Computed values

Calculations on a NaCuF₃(100) slab [#62] (8.3 Å thin film) with r2SCAN+D3(BJ) (remark: doubtful: it includes the strain energy of another functional's geometry) yield an E_surf of 0.5 J m⁻².
With HSE06 hybrid DFT, we obtain for Ni_Ti in TiSi₂ [#153] (1 in every 9 substituted) a DOS near E_F (about ±0.4 eV) of 0.299 states/eV per atom.
With r2SCAN meta-GGA, we obtain for WRuNi₂ [#139] an E_form of 0.0 eV per atom.
With r2SCAN meta-GGA, we obtain for a Ba₂IrNiZn₆(112̄0) slab [#166] (6.6 Å thin film) an E_surf of 1.0 J m⁻².
With PET-OMat-S (machine-learned potential), we obtain for NbWMo₂ [#71] a cell volume per atom of 16 Å³/atom.
With rVV10, we obtain for Ge_In in PtInF₆ [#12] (1 in every 4 substituted) a substitution energy of 0.6 eV.
Calculations on Vac_Te× (site 2 of 6) in ordered Cd₀.₅Hg₀.₅Te [#156] (relative to the pure elements, supercell of 36 atoms) with DFT-LDA (remark: doubtful: it includes the strain energy of another functional's geometry) yield a defect formation enthalpy ΔH_f of 3.5 eV.
Calculations on a SrNi₂Ge₂(101) slab [#139] (7.6 Å thin film) with r2SCAN+rVV10 yield a work function of 4.3 eV.